| compound | system | theory | remark | result |
|---|---|---|---|---|
| amorphous InGaZnO4 | Ga atom (bonded to 4 O; 3.54 Å from the defect) at interstitial H (charge -1; as a hydroxyl; nearest metals Ga at 2.4 Å, Zn at 2.6 Å, In at 2.8 Å, Ga at 3.1 Å and Zn at 3.3 Å) | r²SCAN | such values missed their lab check; a learned potential made the glass; metals trap two of the electrons, and in HSE06 such forms are almost never as stable as charge +1; includes a lasting rearrangement of the glass | ⁷¹Ga quadrupolar coupling constant C_Q 25.1 MHz; quadrupole asymmetry parameter η 0.78 |
| amorphous Ga2O3 | Ga atom (bonded to 5 O; 2.51 Å from the defect) at interstitial H (charge -1; as a hydroxyl; nearest metals Ga at 2.5 Å, Ga at 2.5 Å, Ga at 2.8 Å, Ga at 3.0 Å and Ga at 3.0 Å) | HSE06 on r2SCAN geometries | such values missed their lab check; a learned potential made the glass; metals trap two of the electrons, and in HSE06 such forms are almost never as stable as charge +1; includes a lasting rearrangement of the glass | ⁷¹Ga quadrupolar coupling constant C_Q -20.1 MHz |